Crystal & Space group & System & Theory & Remark & First plasmon energy E$_p$ (best-conducting or mean polarisation) [eV] \\
\hline
Li$_{10}$Ca$_9$La$_6$Mg$_4$Au$_{16}$Te$_{15}$ & P4/mmm & wavelength: 633, thickness: 10 & r2SCAN, for the best-conducting or the mean polarisation & above a zero of ε1 at 2.49 eV that is too damped to count & 10.05 \\
Ca$_3$LaInO$_4$ & I4mm & - & r2SCAN, for the best-conducting or the mean polarisation & above a zero of ε1 at 0.46 eV that is too damped to count & 12.78 \\
Ac$_2$Nb$_2$O$_7$ & Fd$\bar{3}$m & - & r2SCAN, for the best-conducting or the mean polarisation & - & 1.08 \\
Rb$_{11}$Ag$_3$O$_5$ & R$\bar{3}$m & - & r2SCAN+rVV10, for the best-conducting or the mean polarisation & - & 1.82 \\
Sc$_2$HfSe$_4$ & Cmmm & - & r2SCAN, for the best-conducting or the mean polarisation & above a zero of ε1 at 1.69 eV that is too damped to count & 10.96 \\
Li5Ge4 & Amm2 & wavelength: 633, thickness: 10 & PBEsol, for the best-conducting or the mean polarisation & - & 14.60 \\
3R-Ta2CS2 & R-3m & - & r2SCAN, for the best-conducting or the mean polarisation & - & 1.91 \\
Al2PtAgO4 & P2/m & - & r2SCAN, for the best-conducting or the mean polarisation & above a zero of ε1 at 0.52 eV that is too damped to count & 22.83 \\